Calculated properties

* HfAuIn (P-6m2, No. 187), (11-20)-oriented surface, 7.0 Å thick film: GGA-PBEsol surface energy σ 1.43 J/m2
* Ca2CdAsBi (Cmc2_1, No. 36), (100)-oriented surface, 6.7 Å thick film: GGA-PBEsol surface energy σ 0.76 J/m2
* AgCu9 (P4/mmm, No. 123), (110)-oriented surface, 5.5 Å thick film: r²SCAN surface energy σ 1.56 J/m2
* ordered MgSe0.5Te0.5 (P4/mmm, No. 123), (110)-oriented surface, 8.6 Å thick film: r2SCAN+SOC (remark: doubtful: it includes the strain energy of another functional's geometry) surface energy σ 0.27 J/m2
* Mn4FeNi5 (C2/m, No. 12), (110)-oriented surface, 7.7 Å thick film: MEAM (force field) surface energy σ 1.57 J/m2
* TiFeP (P-62m, No. 189), (10-10)-oriented surface, 10.2 Å thick film: GGA-PBEsol surface energy σ 2.94 J/m2
* Mg2Cd2S3Se (Cm), (010) surface, 10.3 Å film: HSE surface energy σ 0.43 J/m2
* Ti2NbGe6 (C222), (001) surface, 20.2 Å film: vdW-DF2 (remark: doubtful: it includes the strain energy of another functional's geometry) surface energy σ 1.02 J/m2